Compound; Symmetry; System; Theory; one-dimensional root mean square displacement of scandium atoms at 298 K (PBEsol) [Å]
Sc2ON; R-3m; element: Sc; PBEsol, harmonic; 0.056
ScSb; P6₃/mmc; element: Sc; PBEsol, harmonic; 0.088